First-principles data

Within PBE0-D3(BJ) on r2SCAN+rVV10 geometries, one N2 molecule in standard-density a-SiO₂ network prepared by the bond-switch technique (closest guest–host pair N···O at 2.52 Å, in one cell's bottleneck, bounded by a ring of 8 Si plus 8 O and centred 2.03 Å from the nearest atom of the glass without the guest) (remark: the same calculation in r2SCAN+rVV10 missed its lab check on average over such films; the glass is a bond-switching model; the top is approximate, as no saddle converged) is found to have a percolation barrier for permeation through the glass, measured from the free gas of 1.06 eV and an overall diffusion barrier along the optimal minimum-energy path (MEP) through the glass, referenced to the lowest-energy site of 1.33 eV.